Computed values

We ran r²SCAN + Kubo-Greenwood on PBEsol geometries on titanium atoms randomly occupying aluminum lattice sites in nickel monoaluminide in Pm$\bar{3}$m, No. 221 (12% of Al sites, equivalent to 6.1 per 100 total lattice sites, no thermal vibrations, isotropic average) and found that its ρ$_{res}$ is 39.9 μΩ·cm and its specific residual resistivity of the defects ρ$_0$/c is 6.5 μΩ cm per % of sites.
When one impact of a neutral 25 eV He atom on Si(100)-(2×1), with one H on each dimer atom (incident along the normal, aimed at a point 0.1 Å from the highest Si atom, on a line that passes 0.58 Å from H 1.4 Å above the top and 0.10 Å from Si at the top, slab at 0 K) is calculated with PBEsol on r²SCAN geometries (remark: not checked against measurements; a longer run might end differently; one trajectory, not a mean), the post-impact energy of the relaxed slab and all species leaving it, kinetic energy excluded, with respect to the original slab and the isolated projectile is 3.49 eV.
When CH$_3$CH$_2$I(a) → C$_2$H$_5$(a) + I(a) on Ru(0001) precovered with 1.3 hexafluoroacetylacetonato ligands/nm² (1.59 nm² cell, hfac: hexafluoroacetylacetonate) is calculated with harmonic transition-state theory on optB88-vdW//rev-vdW-DF2 (remark: the same calculation in rev-vdW-DF2 missed its lab check on clean surfaces' barriers; any barrier to entering the layer is left out; further bonds break past the saddle), the log10 γ (reaction probability per gas-phase collision with the surface, no blocking by the layer, 300 °C) is 0.0.
We ran HSE06 on C$_\text{O}$ in hafnium zirconate in Pc, No. 7 (on the O sublattice with 1 Hf and 2 Zr neighbours, average bond length 2.11 Å, total magnetization 0 μB for q = 0 and 1 μB for q = -1, in a metastable structure at q = -1) (remark: one charge is never the lowest (negative U); a lower electronic state was found; from an extrapolated curve; such values missed their lab check) and found that its Franck–Condon shift d$_{FC}$ in charge state -1, from the geometry of charge state 0 is 3.01 eV.
We ran HSE06 ΔSCF on r²SCAN+rVV10 geometries on a C atom (bonded to H and 2 O, and to O of the surface) of intact adsorbed HCOOH on unfunctionalized (0001) face of hexagonal La$_2$O$_3$ (θ = 0.83 nm⁻²) (remark: not checked against measurements; at best metastable, as a reacted form is lower; a bond of the surface opens; a little less sure, as it converged slowly) and found that its C 1s core-electron binding energy shift (ΔCEBE) from C attached to H and 2 O in gaseous HCOOH is -2.57 eV.
We ran HSE06 ΔSCF on a Si atom (bonded to 1 F at 1.60 Å, 1 O at 1.64 Å and 2 Si at 2.35 Å; bonded to the added F; 0.5 Å into the Si from the Si/SiO2 interface at the channel's lower face) at a Si dangling bond (backed by two Si and one O) with added F (charge 0; 0.2 Å into the amorphous SiO2 from the Si/SiO2 interface at the channel's lower face) in a stack of HfO$_2$/nitrided SiO$_2$/Si(001) (remark: atoms' shifts narrowly missed their lab check; one small model of the interface; the frozen core made Si's shifts 12% too large in test molecules) and found that its Si 2p core-level shift (CLS) referenced to the same atom in the defect-free cell is 0.86 eV.
When Nb_6 on single-layer WS$_2$ (most stable three-dimensional or standing geometry) is calculated with r²SCAN+rVV10, the closest Nb···Nb contact within the cluster is 2.56 Å, the d$_{min}$ to surface S is 2.43 Å, the net Bader charge of the cluster is 2.12 e, the Hirshfeld-partitioned net spin moment on the supported cluster is 1.8 μ_B and the E$_{adh}$, frozen free-cluster reference (positive = bound) is 6.63 eV.
When Be on Ba's site in rhombohedral BaTiO3 in R3m is calculated with DD-RSH-CAM (remark: the carriers may be the host's own; a charge may not be stable), the (2+/0) charge transition level above the VBM is 1.69 eV and the (2+/0) charge transition level below the CBM is 3.50 eV.
When B on Si's site next to F on O's site in HfSiO4 in I41/amd (in its lowest form at each charge) is calculated with HSE06 (remark: the supercell may bias an open shell's anisotropy; not checked against measurements), the formation enthalpy change ΔH$_f$ of the defect (q = +1, E$_F$ = E$_{VBM}$) at -1.5% hydrostatic volumetric strain is -48 meV, the formation enthalpy change ΔH$_f$ of the defect (q = +1, E$_F$ = E$_{VBM}$) at +1.5% hydrostatic volumetric strain is 35 meV, the ΔE$_{form}$ (-2% biaxial strain, (001) plane, q = +1, E$_F$ at VBM) is -68 meV, the ΔE$_{form}$ (+2% biaxial strain, (001) plane, q = +1, E$_F$ at VBM) is 24 meV, the ΔE$_{form}$ (-1% strain, uniaxial stress ∥ [100], q = +1, E$_F$ at VBM, most stable orientation) is -58 meV and the ΔE$_{form}$ (+1% strain, uniaxial stress ∥ [100], q = +1, E$_F$ at VBM, most stable orientation) is -40 meV.
We ran BEEF-vdW on rev-vdW-DF2 geometries on an ordered monolayer of the amine C10H6F17N (R-NH2 → RNH2*, R = 1H,1H,2H,2H-perfluorodecyl) on bare Ga$_2$O$_3$(010) in its β phase (packing density 1.46 molecules/nm², 1 per supercell) (remark: this kind of calculation missed its lab check; such changes were mostly too negative) and found that its coating-induced vacuum level shift without band bending is -0.65 eV.
When the reaction Si-O + HCl → Si-Cl + H-O of one molecule with one Si-O bond in glassy SiO$_2$ of low density (attack on Si bonded to 4 O, cleaving one 1.64 Å bond to O that bridges 2 Si at 134°, site chosen for low product energy) is calculated with transition-state theory on r²SCAN+rVV10 (remark: not checked against measurements; the glass is a bond-switching model; rough, as the saddle's unstable mode wasn't resolved; no tunnelling or back reaction), the log10 of the pre-exponential factor in s⁻¹ at 900 °C, including the zero-point contribution is 10.5.
When a surface Sn atom (bonded to 5 O, and to O of the adsorbate; 1.5 Å below the adsorbate-free surface's top heavy atom; one of 2 alike) beside reacted hexafluoroacetylacetone (enol) (split into C5HF6O2 (on Sn) and H (on O)) on bare rutile SnO2(110) (coverage 0.78 per nm²) is calculated with r²SCAN ΔSCF on r²SCAN+rVV10 geometries (remark: its lab check passed, but had no case like this; other products may be lower), the ΔE$_B$(Sn 3d5/2) relative to the substrate line is 0.29 eV, the initial-state term of ΔE$_B$(Sn 3d5/2) relative to the substrate line is 0.19 eV and the Sn 3d5/2 core-level shift from the substrate line (final-state part only) is 0.10 eV.
We ran DD-r²SCAN on the Mg$_\text{Hf}$–V$_\text{O}$ pair in m-hafnium(IV) oxide (O site with Hf coordination number 3 and average bond distance 2.08 Å, supercell moment 1 μB for charge -1, 0 μB for charge -2, metastable atomic arrangement for charge -2) (remark: such values missed their lab check) and found that its Franck–Condon shift d$_{FC}$ in charge state -1, from the geometry of charge state -2 is 1.06 eV, its Huang–Rhys factor for lattice relaxation after the charge-state change -2 → -1, evaluated in charge state -1 is 31, its effective phonon energy at charge -1, -1/-2 configuration coordinate is 29 meV, its Franck–Condon shift d$_{FC}$ in charge state -2, from the geometry of charge state -1 is 0.95 eV, its Huang–Rhys factor for lattice relaxation after the charge-state change -1 → -2, evaluated in charge state -2 is 28 and its effective phonon energy at charge -2, -1/-2 configuration coordinate is 27 meV.
We ran ωB97M-V//ωB97X-D3(BJ) on gaseous NbCl4(OSiMe3) (name: tetrachloro(trimethylsiloxo)niobium) and found that its Cl(3p) character of the hole left by vertical ionisation is 99 % and its RMS radius of the vertically ionized orbital is 2.4 Å.
We ran r²SCAN ΔSCF on an In atom (with a share of the trapped electrons; neighbours O at 2.14, 2.22, 2.24, 2.24 and 2.26 Å; nearest metal Ga at 3.15 Å; 1.98 Å from the defect) at an O vacancy (charge 0; the missing O was bonded to 3 In and 1 Ga; nearest metals Ga at 1.6 Å, In at 2.0 Å, In at 2.3 Å, In at 2.7 Å and Ga at 3.4 Å) in a-In-Ga-O (cation ratio In:Ga = 3:1) (remark: not checked against measurements; a learned potential made the glass; it may ionize in a larger cell) and found that its In 3d core-level shift (CLS) from the mean In binding energy in the pristine film is -0.26 eV.
We ran RPBE on an ordered alloy with Pt on 1 of 16 Cu sites in Cu in Fm-3m (neutral Cu15Pt cell of symmetry Im-3m, in tension along [110], other stresses relaxed) and found that its Cauchy stress at 1% tensile strain is 1.18 GPa, its Cauchy stress at 2.5% tensile strain is 2.62 GPa, its Cauchy stress at 5% tensile strain is 4.06 GPa, its Cauchy stress at 6.2% tensile strain is 4.44 GPa, its Cauchy stress at 7.5% tensile strain is 4.55 GPa and its Cauchy stress at 8.8% tensile strain is 4.51 GPa.